Compound  Case  Functional  Remark  Initial-state O 1s binding-energy shift (relative to its element's mean in the defect-free film) [eV]  Initial-state O 1s binding-energy shift (relative to the same atom without the defect) [eV]
low-density a-InGaZnO₄ (ρ = 4.75 g/cm³)  O atom (bonded to 1 In, 1 Ga and 1 Zn; 3.74 Å from the defect) at interstitial H (charge -1; as H on metal; nearest metals In at 1.8 Å, Ga at 2.8 Å, In at 3.1 Å, In at 3.1 Å and Zn at 3.2 Å)  DFT (r2SCAN)  not checked against measurements; a learned potential made the glass; usually not the lowest form at this charge; without the cell's charged background, about 0.2 eV higher per unit of positive charge; with the core hole its sign may differ  0.32  -0.04